DFT results

monoclinic zirconium oxide, Zr-site Ir, net spin moment: 2 μB for charge +1, 1 μB for charge 0 by DFT (r2SCAN) (remark: the spin is unsure; such energies were too low in their lab check) -> vertical emission energy if radiative (electron capture at charge +1) 2.16 eV, vertical photoionization energy (electron release from charge 0) 3.64 eV
water-induced Si–H bond rupture in SiH(GeH3)(OH)–H, a cluster model for SiGe, in aqueous solution, model with 3 extra explicit waters, reacting associatively in pure water by PBE0-D3(BJ)/SMD//B3LYP-D4 (remark: this method missed its lab check) -> Gibbs energy barrier at 25 °C (largest rise from the reactants or any minimum reached first) 93.8 kJ/mol, log10 of the Eyring rate per bond in s⁻¹ (25 °C, in pure water) -3.6
Si(100)-(2×1), with one NH2 and one H on each dimer, and every NH2 on the same side of the row, band of the bend of NH bonded to Hf and Si (mixed with the N-C stretch of CH3 bonded to N; 2 modes per cell) at the reacting site after the step N-H* + Hf(NEtMe)4 → N-Hf(NEtMe)3* + HNEtMe, 1.2 nm² cell by r2SCAN+rVV10 (remark: the product may have lower forms) -> harmonic wavenumber (intensity-weighted mean) 992 cm-1, harmonic wavenumber with D in place of H 745 cm-1
Si–N bond cleavage in the silicon nitride cluster model Si(NHSiH3)(NH2)2-NH2 by HF with H3PO4 in aqueous solution, 3 more waters included explicitly, 1 mol dm⁻³ etchant with its components already associated, proceeds associatively by PBE0-D3(BJ)/SMD//B3LYP-D4 (remark: this method missed its lab check; the change with temperature is unreliable; ωB97M-V's Si-N barriers are far below those from measured etch rates) -> log10 of the Eyring rate per bond in s⁻¹ (80 °C, 1 mol/L of preassociated etchant) 0.8, log10 of the Eyring rate per bond in s⁻¹ (160 °C, 1 mol/L of preassociated etchant) 3.1
Ni2Al3 (space group P-3m1, #164), Al-site Mo, lowest-energy inequivalent site by DFT (r2SCAN) (remark: not checked against measurements) -> solution energy (against bulk Mo and bulk Al) 2.43 eV
clean rutile SnO2(110), ordered monolayer of the phosphonic acid C12H24F3O3P (R-PO(OH)2 → RPO3H* + H*, R = 12,12,12-trifluorododecyl, H* on a surface anion) by optB88-vdW on rev-vdW-DF2 geometries (remark: not checked against measurements; sensitive to the slab's thickness; a small difference, which magnifies errors; at one density or more, not every molecule is bonded to the surface; at one density or more, a proton has passed between the heads, so the equation gives their average form) -> reaction energy per added molecule (on going from 3.11 to 4.66 per nm², negative if favourable) -2.6 eV
short-circuited TaN(111)/Hf0.5Zr0.5O2(001)/TaN(111) capacitor with a polar Pca2_1 film and Ta-terminated electrodes, monodomain ordered-alloy film 8 cation layers thick, rock-salt TaN strained into registry with it, atomically sharp interfaces, cubic fluorite taken as zero polarization, F added to the top interface at 1/2 per outermost cation, Pup state (toward the top electrode) by r2SCAN+rVV10 (remark: the same calculation in HSE06 missed its lab check; an electrode reconstructed) -> electron barrier (interface that the polarization points away from) 1.02 eV, electron barrier (interface that the polarization points toward) 0.79 eV, hole barrier (interface that the polarization points away from) 3.60 eV, hole barrier (interface that the polarization points toward) 3.83 eV
one Ta atom on a free-standing trigonal-prismatic (1H) MoSe2 monolayer with two adjacent Se top-bottom pairs missing by RPBE on r2SCAN+rVV10 geometries (remark: not checked against measurements; a trap on the path costs more to leave; leaving the opening costs more) -> barrier to pass through the sheet from where it lands 0.52 eV
bare (101) surface of anatase TiO2, ordered monolayer of the carboxylic acid C12H25NO2 (R-COOH → RCOO* + H*, R = 11-aminoundecyl, H* on a surface anion), molecules packed at 5.17 per nm², 2 to a cell by rev-vdW-DF2 (remark: not checked against measurements) -> reaction energy per molecule (from the uncoated surface and the gas, negative if favourable) -2.17 eV, reaction energy per area (from the uncoated surface and the gas, negative if favourable) -11.2 eV/nm²
HfO2(001) (monoclinic), hydroxylated, 7.6 bridging OH·nm⁻², ordered monolayer of the silanetriol C10H7F17O3Si (O-H* + R-Si(OH)3 → O-Si(OH)2R* + H2O, R = 1H,1H,2H,2H-perfluorodecyl), molecules packed at 2.53 per nm², 2 to a cell by BEEF-vdW on rev-vdW-DF2 geometries (remark: not checked against measurements; the silanes aren't cross-linked) -> reaction energy per molecule (from the uncoated surface and the gas, negative if favourable) -1.37 eV
the gas-phase dissociative ionization e⁻ + Nb(O)H(OiPr)2 → Nb(O)H(OiPr) + OiPr⁺ (rearranged) + 2 e⁻ by r2SCAN-D4//ωB97X-D3(BJ) (remark: not checked against measurements) -> thermochemical threshold energy at 0 K 10.53 eV
reaction Sc(N(CH3)2)2* + H* → Sc(N(CH3)2)* + HN(CH3)2* on Sc/Si-terminated ScSi(010) (axes c < a < b) by RPBE//rev-vdW-DF2 (remark: the saddle is only one stage's, and another may be higher; a lower minimum lies just before the saddle; DFT didn't follow the whole path) -> activation barrier from the separately adsorbed reactants 1.29 eV